CrPd₆Pt (P4/mmm), substitutional Ga on the Pt site, 1 in 4 by r2SCAN meta-GGA (remark: doubtful) => total spin magnetic moment of the cell 9.928 μ_B
Ga4PAs3 (P3m1), neutral P-on-Ga antisite (site 7 of 8), 48-atom cell by DD-r²SCANH => total spin magnetic moment of the cell 0.000 μ_B, maximum site-projected spin moment 0.000 μ_B
HgRb₆S₄ (P6₃mc), substitutional Al on the Hg site, 1 in 4 by DFT-LDA (remark: doubtful: the moment doesn't fit the electron count, so bands are partly filled on this k-mesh) => total spin magnetic moment of the cell 0.556 μ_B, maximum site-projected spin moment 0.009 μ_B
Al6P2As3Sb (Pmm2), neutral Al vacancy (site 6 of 6), 24-atom cell by DFT (PBEsol) (remark: doubtful) => total spin magnetic moment of the cell 0.087 μ_B, maximum site-projected spin moment 0.008 μ_B
hexagonal perovskite Ba₅O₁₅Ta₄, substitutional As on the O site (site 3 of 3), 1 in 15 by DFT-LDA (remark: doubtful) => total spin magnetic moment of the cell 0.006 μ_B, maximum site-projected spin moment 0.002 μ_B
Hg₁₀SSeTe₈ (P1), substitutional Bi on the Te site (site 7 of 8), 1 in 16 by PBE0 (remark: doubtful) => total spin magnetic moment of the cell 0.500 μ_B, maximum site-projected spin moment 0.152 μ_B
Cd₃Se₄Sn (I4̄2m), substitutional Li on the Sn site, 1 in 4 by DFT (PBEsol) (remark: doubtful: the moment doesn't fit the electron count, so bands are partly filled on this k-mesh) => total spin magnetic moment of the cell 0.509 μ_B, maximum site-projected spin moment 0.047 μ_B
Mg2AsN3 (Cmc21), S substituting for N (next to 1 As), 1 in 24 by r²SCAN+rVV10 => total spin magnetic moment of the cell 1 μ_B, maximum site-projected spin moment 0.210 μ_B
O₃W (P4̄2₁m), substitutional Sn on the W site, 1 in 8 by DFT (PBEsol) (remark: doubtful: the moment doesn't fit the electron count, so bands are partly filled on this k-mesh) => total spin magnetic moment of the cell 0.863 μ_B, maximum site-projected spin moment 0.070 μ_B
La2Y2Lu2O9 (P-3m1), Hf substituting for Y, 1 in 6 by r²SCAN+D3(BJ)-ATM => total spin magnetic moment of the cell 1 μ_B, maximum site-projected spin moment 0.063 μ_B
Co₁₁Ir₃ (P6̄m2), substitutional Au on the Co site (site 5 of 6), 2.27% Au by r2SCAN meta-GGA (remark: doubtful: differences from other cells or methods may come from unequal k-meshes, smearings or other settings) => total spin magnetic moment of the cell 82.73 μ_B
CsF₂ (I4/mmm), neutral Cs interstitial, 30-atom cell by r²SCAN+D4 => total spin magnetic moment of the cell 1 μ_B, maximum site-projected spin moment 0.472 μ_B
Co3NiAl4 (P4/mmm), neutral Al vacancy (next to 8 Co), 32-atom cell by DFT (PBEsol) (remark: doubtful) => total spin magnetic moment of the cell 0.001 μ_B
Pb₂SSe (Pmmm), neutral Se antisite on the Pb site (next to 6 Se), 24-atom cell by DFT (PBEsol) (remark: doubtful) => total spin magnetic moment of the cell 0.156 μ_B, maximum site-projected spin moment 0.054 μ_B
CoCuP₂Sr₂ (P6̄m2), neutral P antisite on the Cu site, 24-atom cell by DFT (PBEsol) (remark: doubtful) => total spin magnetic moment of the cell 2.921 μ_B
Ba₂Cu₂Se₅U (C2/m), substitutional P on the Se site (site 3 of 3), 1 in 15 by DFT (PBEsol) (remark: doubtful: the moment doesn't fit the electron count, so bands are partly filled on this k-mesh) => total spin magnetic moment of the cell 5.128 μ_B, maximum site-projected spin moment 1.731 μ_B